Crystal, Case, Functional, E_vac − E_VBM [eV]
GeBiSbTe4, "nanosheet, +4% uniaxial strain in its plane, at right angles to a shortest lattice vector", DFT (PBE), 5.04